DFT results

Compound	Space group	Theory	Remark	Result
Cu2GaAlO4	P-3m1	SevenNet-0 (machine-learned potential)	-	VRH shear modulus G 56.79 GPa; E_VRH 152.8 GPa; elastic constant C11 237.3 GPa; elastic constant C12 86.61 GPa; elastic constant C13 103.2 GPa; elastic constant C33 507.8 GPa
GaInPAs	R3m	DFT (PBE)	without LO-TO splitting	maximum zone-center phonon frequency (no LO-TO splitting) 325 cm^-1
ZnHgO₂	P3m1	DFT (PBEsol)	-	volume per atom 14.1 Å³/atom
cubic CsGeCl3	Pm-3m	DFT (PBEsol)	-	bulk modulus B 32 GPa